Calculated properties

Q: What does rev-vdW-DF2 give for a 4-atom Nb cluster on a free monolayer of MoS2, with one top S in 16 missing (lowest form found, unreacted with the surface) (remark: the same calculation in r2SCAN+rVV10 missed its lab check; rests on an intact structure that is metastable against reacting with the surface; the flat form isn't level)?
A: The energy per atom relative to the bulk metal is 1.86 eV.

Q: What does r2SCAN ΔSCF on r2SCAN+rVV10 geometries give for a C atom (in C6H16NSi; bonded to 3 H and C; one of 4 alike) of reacted SiH3(NiPr2) (split into C6H16NSi (on Cu and O) and H (on Cu)) on bare Cu2O(111) (coverage 0.81 per nm²) (remark: not checked against measurements; another termination may be more stable; the surface is metastable, as it has a lower form; includes a rearrangement of the slab; other products may be lower)?
A: The core-level C 1s binding-energy shift (relative to C bonded to 3 H and C in gaseous SiH3(NiPr2)) is -0.21 eV, the initial-state part of the C 1s shift (relative to C bonded to 3 H and C in gaseous SiH3(NiPr2)) is 1.35 eV and the final-state (screening) part of the C 1s shift (relative to C bonded to 3 H and C in gaseous SiH3(NiPr2)) is -1.56 eV.

Task: estimate the B3LYP-D4/C-PCM result for the aqueous-phase hydrolysis of the Si-O linkage by water in the Si(OSiH₃)F₂-OSiH₃ cluster representing SiO₂ (+2 explicit H2O, pure H2O, associative) (remark: this method missed its lab check).
Answer: Gibbs energy rise at 25 °C (between the two points that set ωB97M-V's barrier) 66.6 kJ/mol

Task: estimate the optB88-vdW//rev-vdW-DF2 result for CH₃ on tetragonal MoSi₂(112), Si-terminated, precovered with C₆H₆ (1.8 nm⁻²) (A = 1.65 nm²) (remark: the same calculation in rev-vdW-DF2 missed its lab check on clean surfaces; an adsorbed state may be short-lived; the clean surface's cell may differ in width).
Answer: change in adsorption energy from the clean surface (positive if weaker) 0.24 eV

Task: estimate the DFT-r2SCAN result for Zn2SnO4 (P4122) with Ta on 12.5% of the Sn sites (1.5×10²¹ cm⁻³) (periodic array of neutral dopants, at the undoped r2SCAN lattice, no spin-orbit coupling) (remark: not checked against measurements).
Answer: dopant scattering potential for electrons (rms matrix element times cell volume, between states 0.81 Å⁻¹ apart and 1.69 eV from the band edge) 43 eV Å³

Q: What does PBEsol on rescaled r2SCAN geometries give for a freestanding 0.62 nm thick membrane with (110) surface orientation, made of CoSi in No. 198 (12-layer slab, both surfaces Si-terminated, cut 0.58 Å above the underlying Co/Si layer, 3.7 Cl atoms/nm² ordered on the upper surface only, T = 300 K, transport along [11̄0]) (remark: not checked against measurements; functionals differ widely on its moments)?
A: The ballistic conductance per width (Fermi level shifted by -0.2 eV) is 1.51 G₀/nm, the ballistic conductance per width (Fermi level shifted by -0.1 eV) is 2.54 G₀/nm, the ballistic conductance per width (Fermi level shifted by +0.1 eV) is 3.69 G₀/nm and the ballistic conductance per width (Fermi level shifted by +0.2 eV) is 3.00 G₀/nm.

Q: What does ωB97M-V with measured sublimation enthalpies give for the reaction Pt(CH3)2(CO)2(g) + 5/2 O2(g) → Pt(s) + 2 CO2(g) + 2 CO(g) + 2 H2(g) + H2O(g) (remark: this method missed its lab check)?
A: The reaction enthalpy at 298 K is -10.58 eV.

Q: What does DFT-PBEsol give for a two-dimensional NbOBr₂ monolayer with the NbOI₂-type lattice (+2% strain along the metal-oxygen chains with the halogen-bridged axis fixed, relaxed starting from the polar phase) (remark: the same calculation in r2SCAN+rVV10 missed its lab check)?
A: The polar displacement of the metals along the metal-oxygen chain axis is 0.170 Å.

Task: estimate the r2SCAN+rVV10 result for the m-ZrO₂(1̄11)-supported Rh_4 cluster (bare support) (lowest total energy among the structures sampled, no cluster-surface reaction) (remark: this method missed its lab check; rests on an intact structure that is metastable against reacting with the surface).
Answer: binding energy per atom against isolated adatoms (positive if bound) 1.01 eV and energy to detach one atom as an isolated adatom 1.69 eV

Q: What does CCSD(T)//ωB97X-D3(BJ) give for the gas-phase dissociative ionization e⁻ + nacnac → CH3NC(CH3)CHCCH3⁺ (rearranged) + NMe + 2 e⁻ (parent molecule: the neutral radical of the N,N'-dimethyl-2,4-pentanediiminato ligand) (remark: not checked against measurements)?
A: The thermochemical threshold energy at 0 K is 9.29 eV.

Q: What does r2SCAN with a full core hole give for an O atom (neighbours Zn at 1.94 Å (which has 4 O), In at 2.17 Å (5 O), In at 2.28 Å (5 O), In at 2.33 Å (5 O)) in non-crystalline In-Zn oxide of metal composition In:Zn = 2:1 (defect-free, melt-quenched sample 3, broadened by 1 eV, energy scale aligned to the experimental peak of ZnO) (remark: such values missed their lab check; a learned potential made the glass)?
A: The peak energy of the O K-edge absorption (5th of 5 peaks) is 546.7 eV.

Task: estimate the G0W0@ωB97X-D3(BJ)//ωB97X-D3(BJ) result for gaseous NiCl2(PH3) (name: dichloro(phosphine)nickel) (remark: not checked against measurements).
Answer: binding energy of occupied level 19 (counted from the highest, with levels of like energy grouped) 14.7 eV, binding energy of occupied level 20 (counted from the highest, with levels of like energy grouped) 14.9 eV, binding energy of occupied level 21 (counted from the highest, with levels of like energy grouped) 15.5 eV, binding energy of occupied level 22 (counted from the highest, with levels of like energy grouped) 15.6 eV, binding energy of occupied level 23 (counted from the highest, with levels of like energy grouped) 15.6 eV and binding energy of occupied level 24 (counted from the highest, with levels of like energy grouped) 15.6 eV

Q: What does ωB97M-V/SMD//B3LYP-D4 with no outer waters give for [TeO₂(H₃SiO₄)(OH)₃]²⁻ in aqueous solution (octahedral, singlet, ligand bound by 1 O, protonated at O ×3; ligand, in any protonation state: silicate)?
A: The intrinsic atomic orbital charge on Te is 2.75 e, the intrinsic atomic orbital charge on the H3SiO4 ligand is -0.82 e, the mean intrinsic atomic orbital charge per hydroxide ligand is -0.54 e, the mean intrinsic atomic orbital charge per oxo ligand is -1.15 e and the intrinsic atomic orbital charge on the most positive H is 0.422 e.

Q: What does HSE06-D3(BJ)//r2SCAN+rVV10 give for the etch step (*Si)2(*SiCl)SnCl → the surface without it + SnCl2(g) (SnCl2 leaving, with its neighbour's Cl; Sn in place of the reacting Si atom) on Cl-Si(100) surface (2×1, 1 Cl on each dimer atom) (in-plane cell area of 1.18 nm²) (remark: its k-points omit Γ, so the gap may be too wide)?
A: The calculated gap of the thin slab with its surface states (before the step) is 1.92 eV, the highest occupied level of the slab (before the step, relative to vacuum) is -6.58 eV and the lowest unoccupied level of the slab (before the step, relative to vacuum) is -4.66 eV.

Task: estimate the HSE06 (relaxed in HSE06) result for two H atoms trapped in an O vacancy in low-density amorphous InGaZnO₄ (ρ = 4.75 g/cm³) (averaged over sites) (remark: a learned potential made the glass; not checked against measurements).
Answer: lowest single-hop barrier (charge 0, H moves among the metals) 0.79 eV

Task: estimate the harmonic transition-state theory on r2SCAN+rVV10//rev-vdW-DF2 result for HCOOH* → COOH* + H* on Cp-precovered Rh(111) (1.9 Cp/nm²) (A = 1.57 nm²) (remark: the same calculation in rev-vdW-DF2 missed its lab check on clean surfaces' barriers; an adsorbed state may be short-lived; the slab's lower magnetic state isn't used).
Answer: log10 of the forward rate constant in s⁻¹ (200 °C) 9.4, log10 of the forward rate constant in s⁻¹ (300 °C) 10.0 and log10 of the forward rate constant in s⁻¹ (400 °C) 10.4

Q: What does DD-PBE0 on HSE06 geometries give for a vanadium substitutional on lanthanum in hexagonal La₂O₃ in No. 164 (charge 0, spin 1, about C3v symmetry, nucleus: La with 7 O at 2.34 to 2.73 Å, 3.39 Å from the atom with the most spin, mean of 3 alike)?
A: The net spin on the atom (in its Voronoi cell) is 0.002 electrons.

Q: What does RPBE + harmonic transition-state theory on rescaled rev-vdW-DF2 geometries and vibrations give for out-diffusion of B toward the ferromagnetic Ni(100) surface (boron at 1.8 atoms per nm², moving from its lowest energy minimum at depths of 2.15 to 4.3 Å to its lowest at depths up to 2.15 Å) (remark: not checked against measurements; a whole plane shifted sideways, so it may depend on the slab's size; the saddle leads to a state with a displaced host atom)?
A: The log10 of the rate constant in s⁻¹ (200 °C) is 3.9, the log10 of the rate constant in s⁻¹ (300 °C) is 5.6 and the log10 of the rate constant in s⁻¹ (400 °C) is 6.7.

Task: estimate the DFT-r2SCAN result for interstitial Sb in amorphous W₅₀Si₂₀N₃₀ (optimized from starting points in the largest free-volume pockets, avg. over sites) (remark: this method missed its lab check; a learned potential made the glass; a lower path may be missing; an estimate, as the glass settled further at some sites; other atoms move most in some hops; single hops understate the barrier to diffusion).
Answer: solution energy at the easiest hop's saddle (against bulk Sb) 3.02 eV

Task: estimate the DFT-r2SCAN result for Ga substituting for Al at the Σ7 (321)[-111] symmetric tilt grain boundary in fcc Al (one Ga atom per 0.30 nm² of boundary, pulled along its normal at 0 K with the lateral lattice held, 52-site bicrystal 4.9 Å across at its narrowest with boundaries 14 Å apart, strain counted from the clean bicrystal's length).
Answer: distance between the Al-Ga neighbours that the load stretches most (at 0% strain) 2.70 Å and radius of the largest void, to the nearest nucleus (at 0% strain) 2.1 Å

Q: What does DFT-PBEsol give for P substituting for Al at the coincidence interface of Al-terminated θ-CuAl2(001) with Ti(0001) (one solute atom per 1.08 nm², matched at 3:15 surface cells, rotated by 15°, Ti strained by 0.1% and -3.6%) (remark: the same calculation in r2SCAN missed its lab check; an idealized interface, with no sites tried inside the Ti; the partner has distorted; may depend strongly on the coverage; the interface was relaxed in a higher electronic state; the conductor would break within itself first; the fracture surfaces are metastable)?
A: The Rice-Wang change in the work of separation per solute atom (negative if embrittling) (solute on the CuAl2 fracture surface) is 0.76 eV.

Q: What does RPBE on r2SCAN geometries give for an interstitial sodium atom in TaC in No. 225 (remark: not checked against measurements)?
A: The solution energy (against bulk Na) is 11.22 eV.

Task: estimate the transition-state theory with Eckart tunneling on CCSD(T)//ωB97X-D3(BJ) result for the gas-phase conversion of WO₂(OH)Cl to WO₂(OH)₂ via protonolysis by H₂O with release of HCl (remark: the same calculation in ωB97M-V missed its lab check on rates; its basis overbinds saddles with such heavy atoms, so the barrier is probably too low).
Answer: log10 of the rate constant in cm³ molecule⁻¹ s⁻¹ (100 °C, high-pressure limit) -19.6, log10 of the rate constant in cm³ molecule⁻¹ s⁻¹ (200 °C, high-pressure limit) -18.4, log10 of the rate constant in cm³ molecule⁻¹ s⁻¹ (300 °C, high-pressure limit) -17.6 and log10 of the rate constant in cm³ molecule⁻¹ s⁻¹ (400 °C, high-pressure limit) -16.9

Q: What does PBEsol ΔSCF on r2SCAN+rVV10 geometries give for a surface O atom (bonded to H and Si, and to Ga of the adsorbate; donating an H bond to O; 0.1 Å below the adsorbate-free surface's top heavy atom) beside intact adsorbed GaBr3 on (101) surface of α-cristobalite SiO₂ with a single-silanol density of 4.9 nm⁻² (adsorbed at a surface density of 0.61 × 10¹⁴ per cm²) (remark: its lab check passed, but had no case like this)?
A: The core-level O 1s binding energy (from the vacuum level of the adsorbate-free surface, calibrated to one measured line) is 539.38 eV and the core-level O 1s binding-energy shift (relative to the substrate's own line) is 1.43 eV.